Simulation summary

With r²SCAN, we obtain for the magnesium interstitial in weberite-type La3TaO7 a voltage on addition of one Mg atom of -0.64 V, a change in cell volume induced by one extra magnesium atom of 8.0 Å³ and a ΔM_tot of the cell on adding one Mg atom of 2 μB.
Calculations on the magnesium interstitial in hexagonal iridium monoboride [P-6m2] with r²SCAN yield a voltage on addition of one Mg atom of -0.72 V, a change in cell volume induced by one extra magnesium atom of 23.0 Å³ and a ΔM_tot of the cell on adding one Mg atom of 0.00 μB.
With r²SCAN, we obtain for the magnesium interstitial in orthorhombic CoNi2 [Immm] (remark: with one Co atom pushed out of its site) a voltage on addition of one Mg atom of -2.19 V and a change in cell volume induced by one extra magnesium atom of 24.3 Å³.
With r²SCAN, we obtain for interstitial Mg in LaIrO3 [Pnma] a voltage on addition of one Mg atom of -0.38 V, a change in cell volume induced by one extra magnesium atom of 17.3 Å³ and a ΔM_tot of the cell on adding one Mg atom of 0.00 μB.